amorphous Sn15Ge14Te71 by r2SCAN+rVV10 (remark: a learned potential made the glass; this method failed its lab check; its conductivities tend to be low) => thermal conductivity (Allen-Feldman, 300 K) 0.145 W/m-K, coefficient of thermal diffusivity at 300 K 0.124 mm²/s
melt-quenched amorphous Ge23Te44Se33 by r2SCAN+rVV10 (remark: a learned potential made the glass; this method failed its lab check; its conductivities tend to be low) => thermal conductivity (Allen-Feldman, 300 K) 0.125 W/m-K, coefficient of thermal diffusivity at 300 K 0.105 mm²/s
amorphous Si73Ge27 oxide by r2SCAN+rVV10 (remark: a learned potential made the glass; the cells have voids; this method failed its lab check; its conductivities tend to be low) => thermal conductivity (Allen-Feldman, 300 K) 0.775 W/m-K, coefficient of thermal diffusivity at 300 K 0.462 mm²/s
amorphous Al41Si32Ba27 oxynitride with 19% N by r2SCAN+rVV10 (remark: a learned potential made the glass; this method failed its lab check; its conductivities tend to be low) => thermal conductivity (Allen-Feldman, 300 K) 0.697 W/m-K, coefficient of thermal diffusivity at 300 K 0.370 mm²/s
melt-quenched amorphous Si31C53O10H6 (2.655 g/cc) by r2SCAN+rVV10 (remark: a learned potential made the glass; this method failed its lab check; its conductivities tend to be low) => thermal conductivity (Allen-Feldman, 300 K) 1.05 W/m-K, coefficient of thermal diffusivity at 300 K 0.519 mm²/s
melt-quenched amorphous 58.6SnO2·17.2In2O3·10.2Al2O3·14ZnO by r2SCAN+rVV10 (remark: a learned potential made the glass; this method failed its lab check; its conductivities tend to be low) => thermal conductivity (Allen-Feldman, 300 K) 0.819 W/m-K, coefficient of thermal diffusivity at 300 K 0.327 mm²/s
melt-quenched amorphous Ge44Sb14Te13Se29 by r2SCAN+rVV10 (remark: a learned potential made the glass; this method failed its lab check; its conductivities tend to be low) => thermal conductivity (Allen-Feldman, 300 K) 0.181 W/m-K, coefficient of thermal diffusivity at 300 K 0.129 mm²/s
melt-quenched amorphous Si0.88Ca0.12O0.734N0.764 by r2SCAN+rVV10 (remark: a learned potential made the glass; this method failed its lab check; its conductivities tend to be low) => thermal conductivity (Allen-Feldman, 300 K) 1.04 W/m-K, coefficient of thermal diffusivity at 300 K 0.541 mm²/s